DFT results

[OFR2] Mg2Sc2Hf (space group I4/mmm), on the lattice of Mg2Sc2Ti: computed band gap = 0.0 eV
[HSE06+D3(BJ)] Ga₂Te₂ClBr (space group P1̄), ordered P1̄ structure with 50% unlike-atom pairs: computed band gap = 1.9 eV